Calculated properties

Formula, Symmetry, Method, Remark, Result
Ag2SiP2(110) slab, "I-42d, tetragonal", r2SCAN, perhaps lowered by a distortion, surface energy 0.23 J/m²
Ti3NbIn2N2(0001) slab, "P3m1, trigonal", RPBE, -, adsorption energy of N by RPBE -2.38 eV
Ni2PtCu, "P4/mmm, tetragonal", r2SCAN, -, largest atomic moment 0.76 μB; magnetisation 0.40 T; size of the spin polarisation at Fermi level 55 %; lead of parallel spins over the best other order 37 meV per magnetic atom
Mn5Ge, "Cmmm, orthorhombic", r2SCAN, -, energy of the cheapest swap of two unlike atoms 0.72 eV
Y12Co6Si, "Im-3, cubic", r2SCAN, -, formation energy -0.14 eV per atom
Nb4VZnSb2, "I4/mcm, tetragonal", r2SCAN, -, shear modulus 89 GPa; Young's modulus 225 GPa
BiGaS3, Ama2, HSE06+D3, -, calculated least direct gap 2.42 eV; calculated band gap with spin-orbit coupling 1.96 eV; density 5.11 g/cm³; energy above competing phases 62 meV/atom
Ba24RhSn7O40, "I-4, tetragonal", r2SCAN, -, volume 19.1 Å³ per atom
Mg2Rh3Si(131) slab, "Cmmm, orthorhombic", r2SCAN, -, work function 4.28 eV
Hf2AlSi2(010) slab, "Immm, orthorhombic", r2SCAN, -, work function 4.37 eV
ThRh3As2(10-1) slab, "C2/m, monoclinic", r2SCAN, -, work function 4.41 eV
ScIr5(131) slab, "Cmmm, orthorhombic", RPBE, "on (131), with the saddle 0.02 eV below the gas", barrier to splitting gaseous CO2 in RPBE 0.00 eV